DFT results

Task: estimate the r2SCAN+SOC result for monoclinic Y2PdGa2 (space group C2/m, no. 12) (remark: doubtful: it includes the strain energy of another functional's geometry).
Answer: ΔE_f -0.87 eV atom⁻¹

Task: estimate the DFT (LDA) result for Cu7Al3 (space group C2/m) (remark: doubtful: it includes the strain energy of another functional's geometry).
Answer: ΔE_f -0.22 eV atom⁻¹

Task: estimate the DFT (PBEsol) result for monoclinic OsSbS (space group P2_1/c, no. 14) (remark: doubtful: two programs disagree under PBEsol).
Answer: ΔE_f -0.33 eV atom⁻¹

Q: What does hybrid DFT (HSE06) give for tetragonal MgPt2Al (space group I4/mmm, no. 139) (remark: doubtful: it includes the strain energy of another functional's geometry)?
A: The ΔE_f is -1.09 eV atom⁻¹.

Task: estimate the hybrid DFT (HSE06) result for tetragonal YbCu2Si2 (space group I4/mmm, no. 139) (remark: doubtful: it includes the strain energy of another functional's geometry).
Answer: ΔE_f -0.40 eV atom⁻¹

Task: estimate the DFT (PBEsol) result for Cs5AuAsP (space group R3m).
Answer: ΔE_f -0.38 eV atom⁻¹

Q: What does BLYP give for In3Ga3N5As (space group Cm) (remark: doubtful: it includes the strain energy of another functional's geometry)?
A: The ΔE_f is 0.02 eV atom⁻¹.

Task: estimate the DFT (PBEsol) result for tetragonal Ba2UMnS4O2 (space group I4/mmm, no. 139).
Answer: ΔE_f -2.00 eV atom⁻¹